SnZnTi2 (space group P4/mmm) was studied in LDA, where its atomic volume equals 16.2 Å^3/atom.